At the rev-vdW-DF2 level, the band of the antisymmetric C-H stretch of CH3 bonded to O (2 modes per cell) at the reacting site after the step O-H* + SiMe3(OMe) → O-SiMe2(OMe)* + CH4 on α-cristobalite SiO2(101) with 4.9 single silanols per nm² (1.6 nm² cell) (remark: such values missed their lab check in r2SCAN+rVV10; the product may have lower forms) shows a harmonic wavenumber (intensity-weighted mean) of 3009 cm-1.
At the PBEsol level, the band of the C-C stretch of CH bonded to two C and Ru (mixed with the bend of CH bonded to two C and Ru; the higher in wavenumber of 2 such; one mode per cell) at the reacting site after the step Ru(chd)(CO)3 → Ru(chd)(CO)2* + CO (chd = 1,3-cyclohexadiene) on β-Si3N4(0001) with 6.0 NH2/nm² and 6.0 NH/nm² (slab model with a cell area of 1.5 nm²) (remark: such values missed their lab check in r2SCAN+rVV10; the product may have lower forms) shows a harmonic wavenumber of 1422 cm-1.